{"compound": "amorphous In-Ga oxide (In:Ga = 3:1)", "system": "O atom (bonded to 4 In; 2.98 Å from the defect) at interstitial H (charge -1; as a hydroxyl; nearest metals In at 2.5 Å, Ga at 2.7 Å, In at 2.8 Å, In at 2.8 Å and In at 3.1 Å)", "method": "LAK on r2SCAN geometries", "remark": "such values missed their lab check; a learned potential made the glass; metals trap two of the electrons, and in HSE06 such forms are almost never as stable as charge +1", "C_Q (e²qQ/h) of ¹⁷O [MHz]": 2.48}
{"compound": "a-InGaZnO4 at a low density of 5.53 g/cm³", "system": "O atom (bonded to 3 Ga; to 1 In and 3 Ga without the defect; 3.71 Å from the defect) at an O vacancy with one H 4.3 Å away (charge +1; as H on metal; the missing O was bonded to 3 Ga and 1 Zn; the metals nearest to the vacant site are Ga at 2.1 Å, Zn at 2.2 Å, Ga at 2.4 Å, Ga at 2.5 Å and Ga at 3.1 Å)", "method": "LAK on r2SCAN geometries", "remark": "such values missed their lab check; a learned potential made the glass; the structure isn't a minimum in HSE06", "C_Q (e²qQ/h) of ¹⁷O [MHz]": 4.37}
{"compound": "amorphous oxide with a metal composition of In:Ga:Zn = 2:1:2", "system": "O atom (bonded to 4 In at 2.16 to 2.26 Å), defect-free, quenched sample 5", "method": "LAK on r2SCAN geometries", "remark": "such values missed their lab check; a learned potential made the glass; the sign means little, as η is near 1", "C_Q (e²qQ/h) of ¹⁷O [MHz]": -2.51}
{"compound": "amorphous Ga-Zn oxide (Ga:Zn = 1:5)", "system": "O atom (bonded to 1 Ga and 3 Zn; 2.63 Å from the defect) at an O vacancy holding one H (charge -1; as H on metal; the missing O was bonded to 5 Zn; nearest metals Zn at 2.0 Å, Zn at 2.0 Å, Zn at 2.2 Å, Zn at 2.4 Å and Zn at 2.5 Å)", "method": "HSE06 on r2SCAN geometries", "remark": "such values missed their lab check; a learned potential made the glass; it may ionize in a larger cell; metals trap two of the electrons, and in HSE06 such forms are almost never as stable as charge +1", "C_Q (e²qQ/h) of ¹⁷O [MHz]": -3.14}
{"compound": "amorphous In-Ga-Zn oxide (In:Ga:Zn = 1:1:2)", "system": "O atom (bonded to 2 In, 1 Ga and 1 Zn; 2.81 Å from the defect) at an O vacancy holding one H (charge -1; as H on metal; the missing O was bonded to 1 In, 1 Ga and 1 Zn; nearest metals Ga at 1.7 Å, In at 2.2 Å, Zn at 2.4 Å, Zn at 3.1 Å and Zn at 3.2 Å)", "method": "HSE06 on r2SCAN geometries", "remark": "such values missed their lab check; a learned potential made the glass; it may ionize in a larger cell; metals trap two of the electrons, and in HSE06 such forms are almost never as stable as charge +1", "C_Q (e²qQ/h) of ¹⁷O [MHz]": -1.81}
{"compound": "amorphous oxide with a metal composition of In:Ga:Zn = 1:4:1", "system": "O atom (bonded to 2 Ga and 1 Zn at 1.82 to 2.22 Å), defect-free, quenched sample 5", "method": "LAK on r2SCAN geometries", "remark": "such values missed their lab check; a learned potential made the glass; the sign means little, as η is near 1", "C_Q (e²qQ/h) of ¹⁷O [MHz]": 5.27}
{"compound": "amorphous Ga-Zn oxide (Ga:Zn = 5:1)", "system": "O atom (bonded to 2 Ga; 2.83 Å from the defect) at interstitial H (charge -1; as H on metal; nearest metals Ga at 1.5 Å, Ga at 2.7 Å, Ga at 2.8 Å, Ga at 3.2 Å and Zn at 3.4 Å)", "method": "LAK on r2SCAN geometries", "remark": "such values missed their lab check; a learned potential made the glass; usually not the lowest form at this charge", "C_Q (e²qQ/h) of ¹⁷O [MHz]": 4.87}
{"compound": "amorphous oxide with a metal composition of In:Ga:Zn = 2:3:1", "system": "O atom (bonded to 2 In and 2 Zn; 2.82 Å from the defect) at an O vacancy (charge 0; the missing O was bonded to 2 Ga and 1 Zn; nearest metals Ga at 1.5 Å, Zn at 1.8 Å, In at 2.5 Å, Ga at 3.0 Å and Zn at 3.2 Å)", "method": "r2SCAN meta-GGA", "remark": "such values missed their lab check; a learned potential made the glass", "C_Q (e²qQ/h) of ¹⁷O [MHz]": 4.63, "electric-field-gradient (EFG) asymmetry η": 0.35}